Within PBEsol on HSE06 geometries, the (H_i–N_i) defect complex in w-AlN (charge -1, spin 1/2, about Cs symmetry, nucleus: Al with 4 N at 1.76 to 1.92 Å, 1.76 Å from the atom with the most spin) (remark: this charge is never the stable one; the isotropic part lacks core polarization) is found to have an a_iso(²⁷Al) of -21.5 MHz and a ²⁷Al anisotropic hyperfine constant b (A∥ = a + 2b) of 2.68 MHz. A vacancy of Al next to a vacancy of O in theta-Al2O3 [C2/m] (charge 0, spin 1/2, on the Al site with 4 O at a mean 1.77 Å and the O site with 3 Al at a mean 1.83 Å, about Cs symmetry, nucleus: Al with 4 O at 1.75 to 1.80 Å, 4.32 Å from the atom with the most spin, mean of 2 alike) was studied in hybrid DFT (HSE06) (remark: the isotropic part lacks core polarization), where its a_iso(²⁷Al) equals 0.60 MHz and its ²⁷Al anisotropic hyperfine constant b (A∥ = a + 2b) equals 0.33 MHz.